Formula  Symmetry  Method  Calculated energy gap [eV]  observed
W₃Te₂Se₄  C2/c  HSE  1.42  -
Bi₂Hg₃OF₁₀  P1  DD-r²SCANH with spin-orbit coupling  5.43  -
CaAl  Pnma  r²SCAN  0.00  -
ordered Mg₀.₈Cd₀.₂O  R3̄m  HSE  4.10  -
Be₂GaGeSiN₅  Cmc2₁  HSE  4.29  -
Mn₂C  I4₁/amd  r²SCAN  0.00  -
KZnAs  P6₃/mmc  HSE  1.16  -
Mg₆VMn₃Fe₅H₃₀  P1  HSE  2.47  -
CaPd2As2  I4/mmm  r²SCAN  0.00  band gap 0 eV (ThCr2Si2 type, collapsed tetragonal, a metal, no gap)
ReSb₅O₁₂(SO₄)₄  P1̄  HSE  2.97  -
TlNbO₄  P2/c  HSE  3.62  -
xenotime-type lutetium arsenate  -  HSE  5.98  -
Sr2BiAlO6  P21/c  HSE  2.39  -
LuWO4Cl  P4/nmm  GW (G0W0@r²SCAN)  7.00  -
cubic double perovskite strontium aluminum niobate  -  G0W0 with spin-orbit coupling  5.07  -
Mg6Sb2Te3  Imm2  HSE  1.61  -